DFT results

Task: estimate the r2SCAN result for Ti3TaRh2 (space group P4/mmm).
Answer: permittivity at 633 nm (ε1) -0.83 and permittivity at 633 nm (ε2) 18